DFT results

Q: What does DFT-PBEsol give for CaZrAs2O8 (space group C2/m)?
A: The CBM effective mass is 0.80 m_e.

Task: estimate the DFT-r2SCAN result for an In substitutional on Hg (InHg) in mercury sulfide (HgS) (space group #136) (1 in 16) (remark: doubtful).
Answer: substitution energy -0.93 eV

Task: estimate the DFT-HSE06 result for Se substituting for Br in Li5NBr2 (space group Immm) (1 in 8).
Answer: computed largest gap near EF 2.533 eV, computed occupied-unoccupied gap 0.336 eV, net spin magnetic moment per cell 1 Bohr magnetons and highest spin magnetic moment among all atomic sites 0.514 Bohr magnetons

Task: estimate the DFT (LDA) result for the (110) rock-salt neptunium monotelluride surface (10.8 Å film).
Answer: specific surface energy 1.19 J m⁻²

Task: estimate the DFT-r2SCAN result for the (001) surface of V2NiSi2 (space group C2/m) (15.2 Å film).
Answer: WF 4.32 eV

Task: estimate the TM result for Al2 B2 Ga1 N1 P4 (space group #44) (remark: doubtful).
Answer: hole eff. mass (directional harmonic avg.) 0.427 m_e

Task: estimate the MACE-MPA-0 (machine-learned potential) result for Bi1 O2 S3 Sb1 Sr2 (space group #8).
Answer: highest Gamma-point phonon wavenumber of the calculated cell 609.3 1/cm and E_mix (ref. Sr2Sb2O2S3 and Sr2Bi2O2S3, both C2/m) -2.768 meV/atom

Q: What does r²SCAN+SOC give for the (100) face of Mg-La-Pd compound Mg3La2Pd2 (space group #12) (14.4 Å film)?
A: The WF is 2.91 eV.

Q: What does WC give for the (100) face of Co-Pt-Cu compound CoPt2Cu4 (space group #71) (5.3 Å film)?
A: The computed energy band gap is 0.00 eV.

Task: estimate the r²SCAN+SOC result for Pd substituting for Rh in Ti2Rh (space group I4/mmm) (1 in 9) (remark: doubtful).
Answer: substitution energy 0.78 eV

Task: estimate the DFT-r2SCAN result for palladium monosilicide (PdSi) (space group #129).
Answer: B0 164 GPa

Q: What does DFT-PBEsol give for the Ni-Au-In-Bi compound Ni3AuInBi (space group #156)?
A: The B0 is 141 GPa.

Q: What does DFT-HSE06 give for indium gallium phosphide (InGa6P7) (space group #146)?
A: The ΔEf is -0.48 eV atom⁻¹.

Q: What does DFT-HSE06 give for the (001) surface of Mg2GaAl2 (space group P2/m) (6.9 Å film)?
A: The computed energy band gap is 0.00 eV.

Task: estimate the DFT-r2SCAN result for a neutral vacancy on the Ti sublattice (VTi) (3-fold site) in N2 Si1 Ti3 (space group #194) (48-atom cell, from the pure elements).
Answer: defect formation enthalpy ΔHf 2.93 eV

Q: What does HLE17 give for niobium pentoxide (Nb2O5) (space group #12) (remark: doubtful: a label or description may not fit the structure that was computed)?
A: The hole eff. mass (directional harmonic avg.) is 1.366 m_e.

Q: What does DFT-r2SCAN give for the (10-10) face of magnesium nickel phosphide (Mg2Ni3P) (space group #194) (4.2 Å film)?
A: The D(E) averaged from about 0.2 eV below to about 0.2 eV above EF is 0.683 states/eV per atom.

Q: What does HSE12 give for the Zr-Nb-Ta-Au compound ZrNbTaAu2 (space group #63)?
A: The computed energy band gap is 0.00 eV.

Q: What does LAK give for the (110) half-Heusler ZrPdGe surface (space group #216) (8.6 Å film) (remark: doubtful: the gap is so narrow that the bands may be crossed or inverted)?
A: The computed energy band gap is 0.11 eV.

Task: estimate the PET-OMat-S (machine-learned potential) result for Hf6 P3 S2 Se4 (space group #12) (remark: doubtful: it includes the strain energy of another functional's geometry).
Answer: ΔEf -1.37 eV atom⁻¹

Task: estimate the DFT-r2SCAN result for the (110) Ba2 Se1 Te1 surface (space group #123) (6.8 Å film).
Answer: specific surface energy 0.29 J m⁻²

Task: estimate the SG4 result for a neutral Ti-on-Ir antisite (TiIr) in Ti-Ir-Zn-Ga compound TiIr4Zn2Ga (space group #123) (32-atom cell, from the pure elements) (remark: doubtful: it includes the strain energy of another functional's geometry).
Answer: defect formation enthalpy ΔHf 0.58 eV

Task: estimate the HLE16 result for a (100) thin film of As1 Ba1 F1 Mg1 (about 11 Å thick (on the ordered crystal's own axes), with Bi for the outermost As).
Answer: E_vac − E_CBM 2.77 eV

Task: estimate the DFT-r2SCAN result for the Y-Ga-Bi compound Y10Ga3Bi3 (space group #189).
Answer: D(E) averaged from about 0.4 eV below to about 0.4 eV above EF 0.633 states/eV per atom

Task: estimate the DFT-r2SCAN result for the (100) face of lanthanum zinc silicide (LaZnSi) (space group #119) (6.3 Å film).
Answer: computed energy band gap 0.00 eV

Task: estimate the PET-OMAD-S (machine-learned potential) result for InAlGa2P2Sb2 (space group P1).
Answer: cell volume per atom 25.2 Å^3/atom

Task: estimate the PET-MAD-S 1.6 (machine-learned potential) result for a Ca substitutional on vanadium (Ca(V)) in A15 V3Co (1 in 24).
Answer: substitution energy 4.67 eV

Task: estimate the DFT-r2SCAN result for the (001) face of silver nickelate (AgNiO2) (space group #15) (9.9 Å film).
Answer: D(E) averaged from about 0.2 eV below to about 0.2 eV above EF 0.127 states/eV per atom, spin polarization near EF 95.28 % and highest spin magnetic moment among all atomic sites 0.900 Bohr magnetons

Task: estimate the DFT-r2SCAN result for a neutral vacancy on the S sublattice (VS) (next to 4 Cd) in magnesium cadmium sulfide (MgCd2S3) (space group #156) (24-atom cell).
Answer: average nearest-neighbor outward relaxation at the defect site -0.358 angstrom and maximum atomic displacement in the host lattice 0.650 angstrom

Task: estimate the DFT-r2SCAN result for the (11-20) Ga3 In2 P1 Sb4 surface (space group #160) (8.7 Å film).
Answer: average nearest-neighbor distance 2.608 angstrom, z_max − z_min of the slab's atomic positions 7.787 angstrom and shortest interatomic distance 2.318 angstrom

Q: What does DFT-HSE06 give for a (11-20) thin film of Ge1 Hg1 S1 (about 9 Å thick, with Si for the outermost Ge)?
A: The computed minimum direct band gap is 1.305 eV.

Task: estimate the DFT-r2SCAN result for an In substitutional on Sn (InSn) in chalcopyrite cadmium tin arsenide (space group #122) (1 in 8) (remark: doubtful).
Answer: net spin magnetic moment per cell 0.244 Bohr magnetons and highest spin magnetic moment among all atomic sites 0.023 Bohr magnetons